DFT results

At the r²SCAN level, RuRhNi2Al4 in P4/mmm shows a density of states within about 0.4 eV of the Fermi level of 0.422 states/eV per atom.
According to MACE-MPA-0 (machine-learned potential), the Ca-Pd-Au-Zn compound Ca₈Pd₃Au₃Zn₂ in Fmm2 has a bulk modulus of 42 GPa.
At the rVV10 level, sodium gold iodide (NaAuI₃) in C2/m shows an electron effective mass of 0.37 m_e.
According to vdW-DF3-opt2, GaAl₄AsSb₄ in R3m (remark: doubtful: it includes the strain energy of another functional's geometry) has a formation energy of -0.19 eV/atom.
According to HISS, the (11-20) surface of InBiTe2 in R3m (11.0 Å film) has an electron affinity of 3.69 eV.
At the MACE-MPA-0 (machine-learned potential) level, a neutral O vacancy in alpha-quartz SiO2 in P3121 (27-atom cell, O-rich) shows a formation energy of 6.00 eV.
At the r²SCAN level, hafnium aluminum nitride (Hf₃AlN) in Cmcm shows an elastic Debye temperature of 395.1 K.
According to r²SCAN+SOC, a (100) slab of calcium palladium antimonide (Ca₂Pd₃Sb₂) in C2/m (5.0 Å thick layer) (remark: doubtful) has a density of states within about 0.2 eV of the Fermi level of 0.631 states/eV per atom.
At the rVV10 level, indium chromium sulfide (InCrS₃) in Cmc2₁ shows an electron effective mass of 1.04 m_e.
At the rev-vdW-DF2 level, a (100)-oriented slab of potassium calcium bromide (K₂CaBr₄) (slab thickness of about 12 Å, indexed in the ordered cell, Br atoms nearest the surface replaced with Cl) shows a calculated band gap of 4.13 eV.
Measurements on In2S3 (I41/amd) find a formation enthalpy of -356 kJ/mol. At the GGA-PBEsol level, In2S3 in Cc shows a formation energy of -0.56 eV/atom.
According to rev-vdW-DF2, a 2D sheet of AlGeTe₃ in Cmc2₁ (2-layer) has a work function of 5.26 eV.
According to r²SCAN+rVV10, N substituting for O (next to 2 In and 1 Ir) in IrInO4 in P21/c (1 in 16) has a substitution energy of 3.59 eV.
At the r²SCAN+D3(BJ)-ATM+SOC level, the (110) surface of WPd4Au in Pmmm (9.1 Å film) (remark: doubtful: it includes the strain energy of another functional's geometry) shows a surface energy of 1.86 J/m2.
At the r²SCAN level, a (110) slab of Sc-Hf-Ru compound Sc₄HfRu in P4/mmm (6.8 Å thick layer) shows a surface energy of 1.52 J/m2.
According to MACE-MPA-0 (machine-learned potential), the Ti-Nb-Ru-Al compound TiNb₂Ru₆Al₃ in Immm has a volume of 14.7 Å³/atom.